Simulation summary

At the SevenNet-0 (machine-learned potential) level, the (100) face of cerium disulfide (CeS2) (P4/nmm) (slab thickness = 4.0 Å) shows a surface energy per unit area of 0.06 J/m^2.
According to HSE, the (100) face of Tl3ClBr2 (Immm) (slab thickness = 11.5 Å) has a surface energy per unit area of 0.15 J/m^2.
According to r²SCAN, the (010) surface of SrNiF4 (Cmc21) (21.5 Å film) (remark: not the ground state) has a surface energy per unit area of 0.45 J/m^2.
According to r²SCAN+SOC, the (11-20) surface of SrTiSn3 (P63/mmc) (13.8 Å film) (remark: doubtful: it includes the strain energy of another functional's geometry) has a surface energy per unit area of 0.97 J/m^2.
According to HSE, the (110) face of Ag4LaBa3 (P4/mmm) (slab thickness = 8.3 Å) (remark: doubtful: it includes the strain energy of another functional's geometry) has a surface energy per unit area of 0.48 J/m^2.
At the HSE level, the (101) face of Cu2La2Mg (P4/mbm) (slab thickness = 5.2 Å) (remark: doubtful: it includes the strain energy of another functional's geometry) shows a surface energy per unit area of 0.98 J/m^2.
According to r²SCAN, the (100) face of AuCoHf2 (P2_1/m) (slab thickness = 10.0 Å) has a surface energy per unit area of 1.82 J/m^2.
At the HSE level, the (101) face of AlRu2Sc3 (P4/mmm) (slab thickness = 12.3 Å) (remark: doubtful: it includes the strain energy of another functional's geometry) shows a surface energy per unit area of 2.09 J/m^2.
According to r²SCAN, the (010) face of Sn2GaAu2 (Cmc2_1) (slab thickness = 13.0 Å) has a surface energy per unit area of 0.64 J/m^2.
At the optPBE-vdW level, the (11-20) face of GaNiTa (P-6m2) (slab thickness = 6.2 Å) (remark: doubtful: it includes the strain energy of another functional's geometry) shows a surface energy per unit area of 2.13 J/m^2.
At the HSE level, the (110) face of yttrium tantalate (YTaO4) (I4_1md) (slab thickness = 9.8 Å) shows a surface energy per unit area of 0.85 J/m^2.
According to GGA-PBEsol, the (110) face of Zn2HgS3 (Cmc2_1) (slab thickness = 7.6 Å) has a surface energy per unit area of 0.35 J/m^2.